First-principles data

TaN (tantalum nitride) (space group P-6m2), bound Br–vacancy pair, with the vacancy on the N site,, Br next to 6 Ta and 8 N / RPBE on rescaled r2SCAN geometries (remark: not checked against measurements; the small cell strains the interstitial, raising its energy) / binding energy of interstitial bromine to the vacancy excluding ZPE (positive for attraction) 7.81 eV / trapping energy of interstitial bromine at the vacancy (positive if trapping is favourable, including r2SCAN zero-point energy) 7.81 eV